| formula | space group | system | method | remark | result |
|---|---|---|---|---|---|
| La4CaTe5 | I4/mmm | - | GGA-PBEsol | - | DOS within ~0.2 eV of EF 0.585 states/eV per atom; shear modulus (VRH average) 25.76 GPa; isotropic Young's modulus in the Voigt–Reuss–Hill (VRH) scheme 67.20 GPa; stiffness matrix element C11 94.26 GPa; stiffness matrix element C12 67.23 GPa; stiffness matrix element C13 12.89 GPa |
| AuW | Pm-3m | (110) slab, 9.0 Å thick film | optB88-vdW | - | DOS within ~0.2 eV of EF 1.181 states/eV per atom |
| PtZr2Ge | P2_1/m | - | vdW-DF3-opt1 | - | DOS within ~0.2 eV of EF 0.797 states/eV per atom |
| Sc3PdNi2 | P4/mmm | - | r²SCAN | - | DOS within ~0.2 eV of EF 0.582 states/eV per atom |
| AlIrTh | P-62m | (10-10) slab, 18.5 Å thick film | GGA-PBEsol | - | DOS within ~0.2 eV of EF 0.691 states/eV per atom |
| SrTiSn3 | P63/mmc | (11-20) surface, 6.9 Å film | HSE | - | DOS within ~0.2 eV of EF 0.543 states/eV per atom |
| Y3CoAl3Sn2 | P-62m | (10-10) surface, 6.2 Å film | HSE | doubtful | DOS within ~0.2 eV of EF 0.416 states/eV per atom |
| TaPt | P4/mmm | (101) surface, 4.6 Å film | HSE12s | doubtful | DOS within ~0.2 eV of EF 0.779 states/eV per atom |
| LaSrGe4 | I-4m2 | - | TM | - | DOS within ~0.2 eV of EF 0.407 states/eV per atom |
| Au2NiLa | Cmcm | - | HSE | - | DOS within ~0.2 eV of EF 0.393 states/eV per atom |
| TiWO4 | I4_1md | (110) slab, 4.7 Å thick film | GGA-PBEsol | - | DOS within ~0.2 eV of EF 0.454 states/eV per atom |
| Zn5Rh6B | Immm | (001) slab, 6.1 Å thick film | r²SCAN | - | DOS within ~0.2 eV of EF 0.802 states/eV per atom |
| PtSrRa2O6 | Fm-3m | (110) slab, 12.1 Å thick film | HSE03 | - | DOS within ~0.2 eV of EF 0.341 states/eV per atom |
| RbNa2NiO2 | I4/mmm | - | r2SCAN+rVV10 | doubtful: the run may have ended in a false, metastable or unconverged electronic or spin state | DOS within ~0.2 eV of EF 0.811 states/eV per atom; spin polarization near the Fermi level -100 % |
| Mo2Ti2N3 | I4/mmm | (100) slab, 10.5 Å thick film | r²SCAN | - | DOS within ~0.2 eV of EF 0.498 states/eV per atom |
| C14 TiZn2 | P63/mmc | (10-10) surface, 13.0 Å film | GGA-PBEsol | - | DOS within ~0.2 eV of EF 0.657 states/eV per atom; spin polarization near the Fermi level -3.56 %; maximum local spin moment 0.991 Bohr magnetons |
| MoW2TaN4 | P-6m2 | - | AM05 | - | DOS within ~0.2 eV of EF 0.339 states/eV per atom |
| Mo3Ta5 | C2/m | (010) slab, 4.8 Å thick film | HISS | - | DOS within ~0.2 eV of EF 0.435 states/eV per atom |
| CoRuMgSi | F-43m | (110) slab, 12.3 Å thick film | BEEF-vdW | - | DOS within ~0.2 eV of EF 0.805 states/eV per atom |
| Ti6O | Cmmm | (100) slab, 8.8 Å thick film | r²SCAN | - | DOS within ~0.2 eV of EF 1.202 states/eV per atom |
| ZnRh2Ir | I-4m2 | - | HSE | - | DOS within ~0.2 eV of EF 0.503 states/eV per atom; avg. Fermi velocity vF 4.624 10⁵ m/s |
| TaAl | I41/amd | (110) surface, 11.1 Å film | optB88-vdW | - | DOS within ~0.2 eV of EF 0.748 states/eV per atom |
| AuMoZr2 | P4/mmm | (110) slab, 4.8 Å thick film | GGA-PBEsol | doubtful | DOS within ~0.2 eV of EF 0.848 states/eV per atom |
| GeSi5C2 | P3m1 | - | WC | - | DOS within ~0.2 eV of EF 0.207 states/eV per atom |